Calculated properties

When an O atom (neighbours Zn at 1.97 Å (which has 4 O), In at 2.13 Å (4 O), Zn at 2.23 Å (5 O), In at 2.23 Å (4 O); 2.23 Å from the defect) at an O vacancy (charge +1; the missing O was bonded to 3 In; nearest metals In at 2.0 Å, In at 2.0 Å, In at 2.2 Å, Zn at 3.2 Å and Zn at 3.2 Å) in amorphous oxide of In and Zn in the atomic ratio 1:5 is calculated with r²SCAN (remark: not checked against measurements; a learned potential made the glass; it may ionize in a larger cell; this form is never the stable one in HSE06), the isotropic component of the ¹⁷O hyperfine tensor is -60.7 MHz, the principal ¹⁷O hyperfine coupling constant of smallest magnitude is -48.8 MHz, the oxygen-17 principal hyperfine parameter A of intermediate magnitude is -49.8 MHz and the ¹⁷O hyperfine principal value (largest in magnitude) is -83.5 MHz.
We ran HSE06 on a C vacancy near the interface of SiO2 on 4H-SiC(1-100) (on the 4H-SiC side, 5.6 Å from interface 1, site with 4 Si nearest neighbors) (remark: one site in one model; this method missed its lab check) and found that its ε(+1/0) − E_VBM, a-SiO₂ is 3.83 eV and its E_CBM(a-SiO₂) − ε(+1/0) is 3.64 eV.